DFT results

## monoclinic HfO2 (P21/c), nearest-neighbor La_Hf–Al_Hf pair, in the q = -2 charge state
r2SCAN meta-GGA results
remark: such values missed their lab check
initial-state O 1s core-level binding energy shift relative to the pristine crystal for an atom 3.2 Å from the defect center (higher value of 2 inequivalent site types at that distance): -0.45 eV
O 1s EB(defective) − EB(pristine) in the initial-state picture for an atom 3.3 Å from the defect centre: -0.69 eV
initial-state O 1s BE shift vs. pristine bulk (one atom at 3.4 Å from the defect center, lower-valued of 2 distinct environments there): -1.26 eV
initial-state O 1s core-level binding energy shift relative to the pristine crystal for an atom 3.4 Å from the defect center (higher value of 2 inequivalent site types at that distance): -0.60 eV
O 1s EB(defective) − EB(pristine) in the initial-state picture for an atom 3.8 Å from the defect centre: -0.37 eV
O 1s EB(defective) − EB(pristine) in the initial-state picture for an atom 4.0 Å from the defect centre: -0.58 eV

## rhombohedral LaAlO3 (R-3c), N on O's site next to Sr on La's site, charge +2
r2SCAN meta-GGA results
remark: such values missed their lab check
O 1s EB(defective) − EB(pristine) in the initial-state picture for an atom 2.0 Å from the defect centre: 2.63 eV
initial-state O 1s BE shift vs. pristine bulk (one atom at 2.5 Å from the defect center, lower-valued of 2 distinct environments there): 0.54 eV
initial-state O 1s core-level binding energy shift relative to the pristine crystal for an atom 2.5 Å from the defect center (higher value of 2 inequivalent site types at that distance): 2.66 eV
O 1s EB(defective) − EB(pristine) in the initial-state picture for an atom 2.6 Å from the defect centre: 0.26 eV
O 1s EB(defective) − EB(pristine) in the initial-state picture for an atom 2.7 Å from the defect centre: 0.34 eV
O 1s EB(defective) − EB(pristine), initial state only, single atom, 3rd highest value of 3 kinds of site at 3.3 Å from the defect centre: 0.07 eV

## monoclinic ZrO2 (P21/c), nearest-neighbor Ta_Zr–Ga_Zr pair, in the q = 0 charge state
r2SCAN meta-GGA results
remark: such values missed their lab check
initial-state O 1s BE shift vs. pristine bulk (one atom at 3.0 Å from the defect center, lower-valued of 2 distinct environments there): -0.11 eV
initial-state O 1s core-level binding energy shift relative to the pristine crystal for an atom 3.0 Å from the defect center (higher value of 2 inequivalent site types at that distance): 0.31 eV
initial-state O 1s BE shift vs. pristine bulk (one atom at 3.2 Å from the defect center, lower-valued of 2 distinct environments there): -0.15 eV
initial-state O 1s core-level binding energy shift relative to the pristine crystal for an atom 3.2 Å from the defect center (higher value of 2 inequivalent site types at that distance): 0.14 eV
O 1s EB(defective) − EB(pristine) in the initial-state picture for an atom 3.8 Å from the defect centre: 0.23 eV
O 1s EB(defective) − EB(pristine) in the initial-state picture for an atom 3.9 Å from the defect centre: -0.18 eV

## bixbyite In2O3 (Ia-3), nearest-neighbor N_O–Mo_In pair, q = +2, 6-fold coordinated In site, host In–O bond lengths 2.13–2.23 Å
r2SCAN meta-GGA results
remark: such values missed their lab check
initial-state O 1s core-level binding energy shift relative to the pristine crystal, averaged over 2 atoms at 3.6 Å from the defect center (lower value of 2 inequivalent site types at that distance): 0.62 eV
initial-state O 1s core-level binding energy shift relative to the pristine crystal for an atom 3.6 Å from the defect center (higher value of 2 inequivalent site types at that distance): 0.68 eV
initial-state O 1s BE shift vs. pristine bulk (one atom at 3.7 Å from the defect center, lower-valued of 2 distinct environments there): 0.66 eV
initial-state O 1s core-level binding energy shift relative to the pristine crystal for an atom 3.7 Å from the defect center (higher value of 2 inequivalent site types at that distance): 0.73 eV